DFT results

At the GGA-PBE level, niobium pentoxide in Pmmn, No. 59 shows a relative energy vs. the Cmmm polymorph of -20.47 meV per atom.